Simulation summary

Q: What does vdW-DF3-opt1 give for Hf₂PtGe (#11) (on the lattice of Hf2CoGe)?
A: The calculated energy band gap is 0.0 eV.

Q: What does LDA give for CClN (#107) (at 6 GPa)?
A: The calculated energy band gap is 3.5 eV.